Simulation summary

## Ag4Ga3Al (space group C2/m)
r2SCAN meta-GGA results
remark: metallic, and in good metals electrons carry most of the heat
bulk over shear modulus: 5.60
longitudinal sound speed: 3.62 km/s
transverse sound speed: 1.38 km/s
mean sound speed: 1.56 km/s
Debye temperature: 181 K
minimum lattice thermal conductivity: 0.54 W/(m K)

## Au$_{2}$Pd$_{8}$Ta (space group C2/m, no. 12)
r2SCAN meta-GGA results
elastic constant (C11): 280 GPa
elastic constant (C12): 158 GPa
elastic constant (C13): 122 GPa
elastic constant (C22): 243 GPa
elastic constant (C23): 158 GPa
elastic constant (C33): 280 GPa

## InY$_{2}$K$_{3}$Se$_{6}$ (space group C2/m, no. 12)
r²SCAN+rVV10 results
mean Bader basin volume (K): 21.2 Å³
mean Bader basin volume (Y): 15.3 Å³
mean Bader basin volume (In): 17.2 Å³
mean Bader basin volume (Se): 37.6 Å³

## GaIn$_{4}$RhY (space group P4/mmm, no. 123)
r2SCAN meta-GGA results
colour CIELAB (L*): 82
colour CIELAB (a*): -1
colour CIELAB (b*): 1
colour CIELAB (C*): 1

## Mg$_{3}$Cs$_{2}$Br$_{8}$ (space group C2/m, no. 12)
r²SCAN+rVV10 shifted to the HSE06 gap results
refractive index at long wavelengths: 1.71
electronic permittivity: 2.94
refractive index at 589 nm: 1.74
birefringence at long wavelengths: 0.016
birefringence at 589 nm: 0.018
Abbe number: 37

## Fe$_{5}$B$_{2}$ (space group Cmmm, no. 65)
r2SCAN meta-GGA results
interband ε2 (0.5 eV): 66
interband ε2 (0.75 eV): 45
interband ε2 (1 eV): 36
interband ε2 (1.25 eV): 30
interband ε2 (1.5 eV): 26
interband ε2 (2 eV): 25

## Sc$_{6}$As$_{5}$Te (space group C2/m, no. 12)
r2SCAN meta-GGA results
remark: metallic, and in good metals electrons carry most of the heat
bulk over shear modulus: 1.46
longitudinal sound speed: 5.78 km/s
transverse sound speed: 3.46 km/s
mean sound speed: 3.82 km/s
Debye temperature: 411 K
minimum lattice thermal conductivity: 0.92 W/(m K)

## V2NaCsCl8 (space group R-3, #148)
r²SCAN+U+rVV10 results
formation energy: -1.69 eV/atom